{"compound": "Cu2CdGeTeSe3", "space_group": "Cm", "system": "substitutional indium impurity at the cadmium site, under the most favorable growth conditions for the defect", "method": "r²SCAN+rVV10 with HSE06 band edges", "remark": "further charges may be stable", "defect formation enthalpy with the Fermi energy at midgap [eV]": 0.32}
{"compound": "CrTiSe4", "space_group": "P2/m", "method": "r²SCAN+rVV10", "energy per unit area required to peel a layer from the bulk [meV Å⁻²]": 22.1, "E_exfol/atom [meV atom⁻¹]": 78, "single-layer electronic density of states at the Fermi energy [per eV per atom]": 0.32, "single-layer work function Φ [eV]": 5.93, "net moment μ_net of the free-standing layer [μB per formula unit]": 2.42}
{"compound": "Mg4Nb2O9", "space_group": "P-3c1", "system": "O vacancy, site 6f at 0.29 0 0.25", "method": "DD-RSH-CAM", "remark": "further charges may be stable", "(+2/+1) thermodynamic transition level above the valence band edge [eV]": 4.24, "(+2/+1) thermodynamic transition level below the conduction band edge [eV]": 2.59, "(+1/0) thermodynamic transition level above the valence band edge [eV]": 4.70, "(+1/0) thermodynamic transition level below the conduction band edge [eV]": 2.13}
{"compound": "zinc oxide", "system": "complex formed by a substitutional silicon impurity at the zinc site and a substitutional gallium impurity at the zinc site", "method": "DFT-r2SCAN", "binding energy of the complex (positive if bound) for Ga_Zn[+1] + Si_Zn[+2] ⇌ (Ga_Zn–Si_Zn)[+3] [eV]": -1.07}